Computed values

formula & symmetry & system & functional & remark & E$_{surf}$ [J/m2] \\
\hline
(100)-oriented tetragonal AsIn$_5$Sb$_4$ surface & No. 82 & 5.1 Å film & GAM & doubtful: it includes the strain energy of another functional's geometry & 0.5 \\
Ge3O4 & Pbam & (010) surface, 20.9 Å film & LDA & doubtful: it includes the strain energy of another functional's geometry & 0.5 \\
In2Al & Fddd & (010) surface, 4.8 Å film & r2SCAN & - & 0.6 \\
(110)-oriented tetragonal AlNb$_2$Ru$_3$ surface & No. 123 & 6.6 Å film & MACE-MPA-0 (machine-learned potential) & - & 2.0 \\
NaLiO2 & P63/mmc & (11-20) surface, 8.2 Å film & r2SCAN+D4 & - & 0.9 \\
(001)-oriented tetragonal In$_2$NZr$_4$ surface & No. 141 & 13.8 Å film & HISS & doubtful: it includes the strain energy of another functional's geometry & 1.3 \\
(010)-oriented orthorhombic Mg$_2$SiZn surface & No. 38 & 7.8 Å film & HISS & doubtful: it includes the strain energy of another functional's geometry & 0.9 \\
(100)-oriented CrB-type molybdenum monoboride surface & - & 4.7 Å film & PET-OMat-S (machine-learned potential) & - & 3.5 \\
(010)-oriented monoclinic Ti$_4$W surface & No. 11 & 9.1 Å film & PET-MAD-S 1.6 (machine-learned potential) & - & 2.2 \\
(100)-oriented orthorhombic AlAu$_2$Zn$_2$ surface & No. 36 & 8.7 Å film & r2SCAN & - & 1.1 \\
(110)-oriented tetragonal Mg$_2$PtSn surface & No. 123 & 6.6 Å film & r2SCAN & - & 0.9 \\
CoNi2Te2 & Ibam & (010) surface, 15.5 Å film & r2SCAN & - & 0.4 \\
(0001)-oriented hexagonal H$_3$LaO$_3$ surface & No. 176 & 3.8 Å film & r2SCAN & - & 0.5 \\
(110)-oriented cubic CuInMgPt surface & No. 216 & 11.2 Å film & r2SCAN+SOC & - & 1.0 \\
(010)-oriented monoclinic AgNiSe$_3$ surface & No. 12 & 11.6 Å film & BEEF-vdW & doubtful: it includes the strain energy of another functional's geometry & 0.7 \\
BeZn3S4 & I-42m & (100) surface, 5.2 Å film & PET-OMat-S (machine-learned potential) & - & 1.2 \\